Simulation summary

| Compound | System | Functional | Remark | Result |
|---|---|---|---|---|
| hydroxylated cubic bixbyite Y2O3(111) (3.1 bridging OH/nm²) | surface Y atom (bonded to 6 O; 1.6 Å below the surface's top heavy atom; one of 13 alike) | HSE06 ΔSCF on r2SCAN+rVV10 geometries | its lab check passed, but had no case like this; its calibration, in a metal, may not carry over; less sure for a transition metal in a compound | Y 3d5/2 BE (vs. E_vac, one-point calibration to experiment) 160.44 eV |
| gaseous tris(ethylcyclopentadienyl)yttrium (Y(EtCp)3) | Y atom (bonded to 15 C), molecule in vacuo | HSE06 ΔSCF on r2SCAN+rVV10 geometries | its lab check passed, but lacked some of these elements; its calibration, in a metal, may not carry over; less sure for a transition metal in a compound | Y 3d5/2 BE (vs. E_vac, one-point calibration to experiment) 162.32 eV |
| (101) face of alpha-cristobalite SiO2 carrying 4.9 hydroxyls per square nanometre as single silanols | Y atom (bonded to 15 C, and to O of the surface) of intact adsorbed Y(MeCp)3, at a coverage of 0.61/nm² | r2SCAN ΔSCF on r2SCAN+rVV10 geometries | its lab check passed, but had no case like this; its calibration, in a metal, may not carry over; less sure for a transition metal in a compound | Y 3d5/2 binding energy (referenced to the vacuum level of the adsorbate-free surface, calibrated to one measured line) 162.03 eV |
| gaseous tris(cyclopentadienyl)yttrium (YCp3) | Y atom (bonded to 15 C), molecule in vacuo | r2SCAN ΔSCF on r2SCAN+rVV10 geometries | its lab check passed, but lacked some of these elements; its calibration, in a metal, may not carry over; less sure for a transition metal in a compound | Y 3d5/2 BE (vs. E_vac, one-point calibration to experiment) 162.67 eV |